Computed values

SrPbSiO4 (P2_12_12_1, No. 19) by r2SCAN → net magnetic moment μ 0.00 μB per atom
VCuAl2 (P4/mmm) by r2SCAN+rVV10 → net magnetic moment μ 0.00 μB per atom
Na2CdSe2 (Ibam, No. 72) by r2SCAN+rVV10 → net magnetic moment μ 0.00 μB per atom
La2Mn3ZnGe4 (P4_2/mcm, No. 132) by r2SCAN → net magnetic moment μ 0.00 μB per atom
Fe5Si2B (I4/mcm, No. 140) by r2SCAN → net magnetic moment μ 0.00 μB per atom
Sc5ZrN4 (C2/m, No. 12) by r2SCAN+rVV10 → net magnetic moment μ 0.00 μB per atom
TmPt2Cu (P4/mmm, No. 123) by r2SCAN (remark: 4f moments left out) → net magnetic moment μ 0.00 μB per atom
neodymium hafnate pyrochlore by r2SCAN (remark: 4f moments left out) → net magnetic moment μ 0.00 μB per atom
GaAl7Si16O40(O2)4 (P1, No. 1) by r2SCAN+rVV10 → net magnetic moment μ 0.00 μB per atom
ZnInON (Pca2_1, No. 29) by r2SCAN → net magnetic moment μ 0.00 μB per atom
Zr2GeTe (R3m, No. 160) by r2SCAN+rVV10 → net magnetic moment μ 0.00 μB per atom
Lu12Y11AgO24(O2)12 (Cm, No. 8) by HSEsol (remark: the magnetic order is undecided) → net magnetic moment μ 0.03 μB per atom
marcasite iron disulfide by r2SCAN → net magnetic moment μ 0.00 μB per atom
Li2SnSiS4 (I-42m) by HSE06+D3 → net magnetic moment μ 0.00 μB per atom
cubic cadmium peroxide by r2SCAN → net magnetic moment μ 0.00 μB per atom
ZrAg2 (I4/mmm, No. 139) by r2SCAN → net magnetic moment μ 0.00 μB per atom